Simulation summary

[r2SCAN+SOC] Ge1 Hf1 Mo1 in Pnma, #62, (100) face, 10.4 Å thick (remark: doubtful: it includes the strain energy of another functional's geometry): surface energy γ = 2.87 J m⁻²